Crystal  Symmetry  Case  Functional  Remark  Result
OH-terminated wurtzite ZnO(0001) (5.6 bridging OH nm⁻²)  -  band of the O-H stretch of OH bonded to three Zn (one mode per cell) at the reacting site after the step O-H* + MoO2Cl2 → O-MoO2Cl* + HCl, 1.1 nm² cell  rev-vdW-DF2  not checked against measurements; the slab has an unscreened polarization field; the product may have lower forms  per-cell infrared absorption intensity for light polarized normal to the surface 9.3 km/mol
single O-for-Al substitution 2.1 Å under the mixed Al–Ni termination of NiAl(110)  -  O relaxes off the site  RPBE on rescaled rev-vdW-DF2 geometries  the same calculation in rev-vdW-DF2 missed its lab check on pure metals; metastable, as the impurity lies over 1 eV lower away from the site  substitution energy of O for Al (O referenced to gas-phase H$_{2}$O minus H$_{2}$, Al to solid Al) 3.71 eV; E$_{seg}$ (vs. equivalent site 4.2 Å deep, negative when this site is preferred) -0.11 eV
W(CH3C(CH2)(CH3)N)((CH3)3CN) adsorbed on W(110)  -  -  rev-vdW-DF2  a ligand is bound by another atom than usual  net Bader charge of the adsorbate -2.06 e; Δφ on adsorption at 1.78 nm² per adsorbate -1.12 eV; highest harmonic vibrational frequency of the adsorbate 3009 cm⁻¹
Cu(111)–Rh(111) junction of two fcc metals  -  listed from the bottom up, coherent, strained by up to 3.1%, close-packed rows parallel  r²SCAN  an idealized interface  Cu–Rh interlayer distance (Cu below, Rh above) 2.15 Å; Cu–Rh distance of closest approach at the interface with Rh on top of Cu 2.63 Å
zinc-blende GaAs  F-43m  interstitial As, charge -1, atom: Ga with 4 As at 2.34 to 2.49 Å, 2.3 Å from the defect  r2SCAN ΔSCF  such values missed their lab check, which had only other elements; one k-point can split like atoms by about 0.3 eV  Ga 2p core-level shift relative to the perfect crystal -0.58 eV; initial-state term of ΔE$_{B}$(Ga 2p) (defective minus perfect crystal) -0.48 eV; core-hole screening component of the gallium 2p XPS chemical shift vs. the defect-free crystal -0.10 eV
InGaZnO$_{4}$ (amorphous, quench rate = 270 K/ps)  -  Zn atom (bonded to 4 O; 3.92 Å from the defect) at an O vacancy (charge 0; the missing O was bonded to 2 In and 1 Ga; nearest metals Ga at 1.1 Å, In at 2.0 Å, In at 3.0 Å, Zn at 3.2 Å and In at 3.6 Å)  r²SCAN  such values missed their lab check; a learned potential made the glass; includes a lasting rearrangement of the glass  ⁶⁷Zn C_Q -13.0 MHz; η (EFG) 0.68
hydroxylated m-HfO$_{2}$($\bar{1}$11) with terminal and bridging OH coverages of 2.3 and 2.3 nm⁻²  -  Cl atom (bonded to Si, and to Hf of the surface; Cl-Si 2.26 Å, Cl-surface Hf 2.70 Å) of intact adsorbed SiCl4, coverage 0.76 per nm²  r2SCAN+rVV10  at best metastable, as a reacted form is lower  vertical distance above the highest heavy atom of the adsorbate-free surface 0.8 Å
a 4-atom Ru cluster on bare RuO2(110)  -  lowest form found, unreacted with the surface  RPBE  the same calculation in r2SCAN+rVV10 missed its lab check; the slab's magnetism may be an artefact  binding energy per atom relative to isolated adatoms (positive = bound) 1.29 eV; ΔE per atom relative to bulk metal 1.67 eV; per-atom atomisation energy of the adsorbed cluster into gas-phase atoms, leaving the clean slab 4.31 eV
Ag  Fm$\bar{3}$m, No. 225  Ni replacing Ag at the coherent twin interface with (111) twin plane  r²SCAN  -  Q$_{Bader}$(Ni), site nearest the fault plane 0.05 e; nearest-neighbor distance of Ni on the site nearest the fault plane 2.839 Å; Q$_{Bader}$(Ni), far from the fault 0.06 e; nearest-neighbor distance of Ni far from the fault 2.836 Å; relaxation volume at a bulk-like site far from the fault plane -7.2 Å^3
single As-for-Co substitution 0.1 Å under the mixed Co–Si termination of CoSi(100)  -  -  RPBE on rescaled rev-vdW-DF2 geometries  the same calculation in rev-vdW-DF2 missed its lab check on pure metals; the clean slab may be magnetic; metastable, as the impurity lies lower away from the site  substitution energy of As for Co (As referenced to gas-phase AsH$_{3}$ minus 3/2 H$_{2}$, Co to ferromagnetic bulk Co) 0.05 eV
amorphous Ga-Zn oxide (Ga:Zn = 2:1)  -  Ga atom (neighbours O at 1.82, 1.83, 1.86 and 1.93 Å; nearest metal Ga at 3.03 Å; 4.93 Å from the defect) at an O vacancy (charge +1; the missing O was bonded to 2 Ga and 1 Zn; nearest metals Ga at 1.9 Å, Zn at 2.0 Å, Ga at 2.2 Å, Ga at 3.2 Å and Ga at 3.5 Å)  r²SCAN  not checked against measurements; a learned potential made the glass; this method's Ga and In couplings were 30 to 70% too small in two measured radicals; the isotropic part lacks core polarization; this form is never the stable one in HSE06  isotropic hyperfine coupling a$_{iso}$ of gallium-69 51.1 MHz; ⁶⁹Ga hyperfine tensor principal component with the smallest absolute value 49.1 MHz; intermediate-magnitude ⁶⁹Ga A-tensor principal component 49.8 MHz; largest-magnitude principal value of the ⁶⁹Ga hyperfine tensor 54.4 MHz
appearance of O⁺ from gaseous PO$_{2}$Br under electron impact (co-products: POBr + 2 e⁻)  -  -  ωB97M-V//ωB97X-D3(BJ)  not checked against measurements  thermodynamic threshold energy at 0 K 18.61 eV
1H-WS$_{2}$ monolayer, free-standing, with two side-by-side S vacancies in the upper S plane and one Ta atom  -  -  RPBE on r2SCAN+rVV10 geometries  not checked against measurements; from below, a trap on the path costs more to leave; the highest hop lies on one face, not in the crossing; assumes that the spin changes freely  penetration barrier from above, relative to the landing site 4.29 eV; out-of-plane diffusion barrier across the sheet from the bottom side, from the landing site 1.05 eV
gaseous TaF(NH2)  -  name: amidofluorotantalum  ωB97M-V//ωB97X-D3(BJ)  a ground state's spin is unsure  tantalum 6s content of the orbital vacated by vertical electron removal 62 %; tantalum 5d content of the orbital vacated by vertical electron removal 33 %; hole-orbital RMS radius (vertical ionisation) 1.7 Å
amorphous In-Ga-Zn oxide (In:Ga:Zn = 2:1:2)  -  O atom (bonded to 3 In and 1 Ga at 2.05 to 2.16 Å), defect-free, quenched sample 4  LAK on r2SCAN geometries  such values missed their lab check; a learned potential made the glass  ¹⁷O quadrupole coupling constant (C_Q) -2.58 MHz
gaseous Al(C2H5)3  -  -  PBE0-D3(BJ)  -  aluminum-carbon bond length (central atom to ligand atom) 1.967 Å; IAO charge on the central Al 1.12 e; Bader partial charge on the central aluminum atom 2.27 e
H$_{3}$O⁺-assisted hydrolytic Si–C bond rupture in aqueous medium (SiF$_{3}$-CH$_{2}$SiH$_{3}$ cluster for SiC or SiCO)  -  3 further explicit waters, etchant at 1 mol/L, associative path  PBE0-D3(BJ)/SMD//B3LYP-D4  this method missed its lab check; the change with temperature is unreliable; probably too high, as the hydronium must stay beside the bond  lg(k/s⁻¹) per bond from Eyring theory at 80 °C and c(etchant) = 1 mol/L -15.5; lg(k/s⁻¹) per bond from Eyring theory at 160 °C and c(etchant) = 1 mol/L -12.3
Si-Si bond-breaking attack of OH⁻(aq) on the Si(SiH$_{3}$)$_{2}$(OH)-SiH$_{3}$ cluster model of silicon  -  3 further explicit waters, etchant at 1 mol/L, associative path  r2SCAN-D4/SMD//B3LYP-D4  this method missed its lab check; the change with temperature is unreliable  lg(k/s⁻¹) per bond from Eyring theory at 80 °C and c(etchant) = 1 mol/L 4.7
strontium-doped HfO$_{2}$ in the polar Pca2_1 phase, Sr on 3.12% of cation sites with compensating V_O on 1.56% of O sites  -  (111) film at +3% biaxial strain, one quasi-random Hf31SrO63 cell  r2SCAN+rVV10  -  crystal volume per cation-sublattice site 34.50 Å^3; average polar anion displacement relative to the fluorite structure 0.241 Å; (σ$_{xx}$ + σ$_{yy}$)/2 with z along the plane normal, tensile positive 8.7 GPa
clean Mo(110)  -  reaction Ru(EtCp)2 → C14H17Ru* + H* (by C-H scission; Ru(EtCp)2 = bis(ethylcyclopentadienyl)ruthenium) at a full inhibitor layer of butylphosphonic acid (bound by BuPO3H2 → PC4H10O3* + ½ H2; 5.9 per nm²), less one molecule per cell,, 1.54 nm² cell, gas at 10 Pa  transition-state theory on rev-vdW-DF2//r2SCAN+rVV10  not checked against measurements; a structure isn't fully relaxed; from a constrained structure, not a true saddle; the reference layer relaxed to a lower form; with estimated vibrations  activation energy for reaction out of the adsorbed state from the Arrhenius equation at 250 °C 4.25 eV; log10 of the rate constant from the adsorbed state in s⁻¹ at 250 °C -28.1; log10 of the fraction of impinging molecules that react at 250 °C -41.9
amorphous In2O3  -  In atom (bonded to 5 O; 2.54 Å from the defect) at an O vacancy (charge +2; the missing O was bonded to 3 In; nearest metals In at 2.1 Å, In at 2.5 Å, In at 3.3 Å, In at 3.4 Å and In at 3.5 Å)  r²SCAN  such values missed their lab check, which had only other elements; a learned potential made the glass; includes a lasting rearrangement of the glass  ¹¹⁵In quadrupolar coupling constant C_Q 353 MHz; η (EFG) 0.56
amorphous In-Ga mixed oxide with a molar In-to-Ga ratio of 3:1  -  O atom (bonded to 1 In and 2 Ga; 2.87 Å from the defect) at interstitial H (charge -1; as H on metal; nearest metals In at 1.8 Å, In at 2.0 Å, Ga at 2.4 Å, In at 2.9 Å and In at 3.5 Å)  HSE06 on r2SCAN geometries  such values missed their lab check; a learned potential made the glass; usually not the lowest form at this charge; includes a lasting rearrangement of the glass  ¹⁷O quadrupole coupling constant (C_Q) 4.51 MHz
Au adatom on bare ZrN(100)  -  unreacted with the surface  RPBE  the same calculation in r2SCAN+rVV10 missed its lab check  atomic binding energy to the surface, referenced to the atom in vacuum (positive if bound) 2.64 eV
gaseous MnO2  -  name: manganese dioxide  B2GP-PLYP-D3(BJ)//ωB97X-D3(BJ)  not checked against measurements; spin-contaminated  vertical electron affinity 2.31 eV; AEA 2.42 eV
hydroxylated monoclinic ZrO$_{2}$ ($\bar{1}$11) surface with a bridging OH density of 4.5 nm⁻²  -  reaction O-H* + HfCp2Cl2 → O-Hf(C5H5)Cl2* + CpH (HfCp2Cl2 = dichlorobis(cyclopentadienyl)hafnium), 1.33 nm² cell, gas at 10 Pa  transition-state theory on optB88-vdW//r2SCAN+rVV10  r2SCAN+rVV10 missed its lab check on sticking probabilities; a higher saddle may lie on the way; a lower path may exist; other bonds change too; with estimated vibrations  base-10 logarithm of the reverse rate coefficient in s⁻¹ at 250 °C 8.6; log10 of the fraction of impinging molecules that react at 250 °C -2.0
amorphous multicomponent oxide with In, Ga and Zn cations in a mole ratio of 1:4:1  -  Ga atom (bonded to 4 O; 2.93 Å from the defect) at interstitial H (charge -1; as a hydroxyl; nearest metals Ga at 2.4 Å, Ga at 2.5 Å, Ga at 2.9 Å, In at 3.1 Å and Ga at 3.3 Å)  HSE06 on r2SCAN geometries  such values missed their lab check; a learned potential made the glass; metals trap two of the electrons, and in HSE06 such forms are almost never as stable as charge +1; the sign means little, as η is near 1  NQCC C_Q for Ga-71 -20.6 MHz
the gas-phase dissociative electron attachment e⁻ + Co(allyl)(CO) → Co(CO)⁻ + allyl  -  -  CCSD(T)//ωB97X-D3(BJ)  not checked against measurements  thermodynamic threshold energy at 0 K 1.89 eV
beta-Si$_{3}$N$_{4}$  -  Ge on the N site (GeN), charge -2, spin 1/2, on the N site with 3 Si at a mean 1.74 Å, about Cs symmetry, nucleus: Si with 3 N at 1.77 to 1.83 Å and 1 Ge at 2.19 Å, with the most spin  HSE  this charge is never the stable one; the isotropic part lacks core polarization  weakest principal silicon-29 hyperfine coupling -324 MHz; median-magnitude eigenvalue of A(²⁹Si) -331 MHz; ²⁹Si principal hyperfine coupling constant of largest magnitude -415 MHz
the reactant complex of the gas-phase reaction HfCp2Cl2 + SiH(NH2)3 → HfHCp2Cl + SiCl(NH2)3  -  singlet; second reactant: a molecular model of a hydride on nitride; surface modeled: silicon nitride  PW6B95-D3(BJ)//ωB97X-D3(BJ)  not checked against measurements  H − H(separated reactants) at 298 K -31.8 kJ mol⁻¹
Ru  Fm$\bar{3}$m, No. 225  in tension along [100], other stresses relaxed  RPBE  -  true stress σ at a tensile strain of 1% 3.03 GPa; true stress σ at a tensile strain of 2.5% 7.42 GPa; true stress σ at a tensile strain of 5% 14.9 GPa
CH$_{3}$CH* dissociation to CH$_{2}$CH* + H* at the (111) surface of copper  -  -  r2SCAN+rVV10//rev-vdW-DF2  not checked against measurements  ΔE$_{rxn}$ (species adsorbed separately) -0.01 eV
SiO$_{2}$(101) (α-cristobalite, single SiOH: 4.9 nm⁻²)  -  C atom (in a molecule with no bond to the surface; bonded to 2 H, N and C; one of 2 alike) of intact adsorbed trimethyl(pyrrolidino)silane, coverage 0.61 per nm²  r2SCAN on r2SCAN+rVV10 geometries  -  Bader atomic charge q(C) in the electronic ground state 0.29 e; final-state partial charge on C from Bader analysis, including the charge of the core hole -0.77 e; increase in the adsorbate's Bader electron population with the core hole (an overestimate of the charge transfer) 0.06